Simulation summary

According to transition-state theory on r²SCAN+rVV10, the reaction Si-O + HCl → Si-Cl + H-O of one molecule with one Si-O bond in Hf$_2$Si$_2$O$_5$N$_2$ glass (scission of one 1.61 Å bond chosen for its low-lying transition state, with 3 O and 1 N around the attacked silicon and 2 Si subtending 176° at the leaving oxygen) (remark: not checked against measurements; a learned potential made the glass; the search is unsure in glasses with a metal; the attacked bond doesn't fully break; a higher saddle may lie on the way; no tunnelling or back reaction) has a log10(r/s⁻¹) for the per-bond rate r at 400 °C and an equilibrium gas pressure of 1 bar of -1.7 and a log10(r/s⁻¹) for the per-bond rate r at 900 °C and an equilibrium gas pressure of 1 bar of 1.3.
At the transition-state theory on r²SCAN+rVV10 level, the reaction Al-O + CH3OH → Al-OCH3 + H-O of one molecule with one Al-O bond in amorphous LaAlO3 (at one 1.75 Å bond picked as typical, with the attacked Al bonded to 4 O, and the leaving O to 2 Al and 2 La at angles of 85°, 121° and 126° to the bond) (remark: not checked against measurements; a learned potential made the glass; other bonds change too; the search is unsure in glasses with a metal; the attacked bond doesn't fully break; a higher saddle may lie on the way; no tunnelling or back reaction) shows a log10(r/s⁻¹) for the per-bond rate r at 400 °C and an equilibrium gas pressure of 1 bar of -20.5 and a log10(r/s⁻¹) for the per-bond rate r at 900 °C and an equilibrium gas pressure of 1 bar of -10.5.
At the transition-state theory on r²SCAN+rVV10 level, the reaction Si-O + H2O → Si-OH + H-O of one molecule with one Si-O bond in amorphous TiSi2O6 (at one 1.64 Å bond picked for a low product, with the attacked Si bonded to 4 O, and the leaving O to 1 Si and 1 Ti at an angle of 140° to the bond) (remark: not checked against measurements; a learned potential made the glass; other bonds change too; may be several orders of magnitude too high; the search is unsure in glasses with a metal; no tunnelling or back reaction) shows a log10(r/s⁻¹) for the per-bond rate r at 25 °C and an equilibrium gas pressure of 1 bar of -5.9.
According to transition-state theory on r²SCAN+rVV10, the reaction Ge-S + NH3 → Ge-NH2 + H-S of one molecule with one Ge-S bond in GeS$_2$ glass (scission of one 2.42 Å bond chosen for its low-energy product, with 2 S around the attacked germanium and 2 Ge subtending 89° at the leaving sulfur) (remark: not checked against measurements; a learned potential made the glass; the highest of 2 saddles; includes a lasting rearrangement of the glass; no tunnelling or back reaction) has a log10(r/s⁻¹) for the per-bond rate r at 400 °C and an equilibrium gas pressure of 1 bar of 3.6 and a log10(r/s⁻¹) for the per-bond rate r at 900 °C and an equilibrium gas pressure of 1 bar of 4.9.
According to transition-state theory on r²SCAN+rVV10, the reaction Si-H + H2S → Si-SH + H2 of one molecule with one Si-H bond in a-Si:H with C_H = 10 at.% (simulation cell: H$_{12}$Si$_{108}$) (one 1.49 Å bond taken as representative, with the attacked Si bonded to 1 H and 3 Si and the leaving H bonded to 1 Si) (remark: not checked against measurements; a learned potential made the glass; other bonds change too; some cells of the glass have a lower form; no tunnelling or back reaction) has a log10(r/s⁻¹) for the per-bond rate r at 400 °C and an equilibrium gas pressure of 1 bar of -10.1 and a log10(r/s⁻¹) for the per-bond rate r at 900 °C and an equilibrium gas pressure of 1 bar of -3.4.
At the transition-state theory on r²SCAN+rVV10 level, the reaction Al-N + NH3 → Al-NH2 + H-N of one molecule with one Al-N bond in Al$_3$O$_3$N glass (attack at Al with 2 O and 2 N nearest neighbors, breaking a typical 1.92 Å bond to N, which has 4 Al neighbors and bond angles of 100°, 101° and 113° with that bond) (remark: not checked against measurements; a learned potential made the glass; other bonds change too; the search is unsure in glasses with a metal; rough, as the saddle's unstable mode wasn't resolved; includes a lasting rearrangement of the glass; no tunnelling or back reaction) shows a log10(r/s⁻¹) for the per-bond rate r at 400 °C and an equilibrium gas pressure of 1 bar of -21.7 and a log10(r/s⁻¹) for the per-bond rate r at 900 °C and an equilibrium gas pressure of 1 bar of -10.5.
According to transition-state theory on r²SCAN+rVV10, the reaction Zn-O + H2 → Zn-H + H-O of one molecule with one Zn-O bond in InGaZnO$_4$ glass (at one 1.99 Å bond picked for a low product, with the attacked Zn bonded to 4 O, and the leaving O to 1 Ga, 1 Zn and 1 In at angles of 100° and 116° to the bond) (remark: not checked against measurements; a learned potential made the glass; other bonds change too; may be several orders of magnitude too high; the search is unsure in glasses with a metal; reducing the cations instead may be far more favourable; includes a lasting rearrangement of the glass; no tunnelling or back reaction) has a log10(r/s⁻¹) for the per-bond rate r at 25 °C and an equilibrium gas pressure of 1 bar of -15.6.